| formula | space group | method | volume-normalized absorption cross section of a small nanosphere in water (400–700 nm) [μm²/μm³] | volume-normalized absorption cross section of a small nanosphere in water (700–1350 nm) [μm²/μm³] |
|---|---|---|---|---|
| NiPdAs | P4/nmm | r2SCAN | 17 | 8.5 |
| Ba₂Pt₆GaSn | C2/m, monoclinic | r2SCAN | 16 | 5.8 |
| La3FeSb | Pm-3m | r²SCAN+rVV10 | 12 | 7.6 |
| Sc₈C₃N | R3̄m, rhombohedral | r2SCAN | 20 | 7.6 |
| Sc4C2O | R-3m | r2SCAN | 15 | 12 |
| SrLaCo2Si2 | P4mm | r2SCAN | 22 | 6.9 |
| BaMgPt | Pnma | r2SCAN | 26 | 5.7 |
| ScPt3In2 | Cmmm | r2SCAN | 16 | 5.0 |